First-principles data

We ran GW (G0W0@PBE) on hexagonal Li$_3$Sb (P6$_3$/mmc) and found that its calculated band gap is 1.14 eV. When it is measured, the band gap is 1.0 eV (hexagonal, n-type photocathode).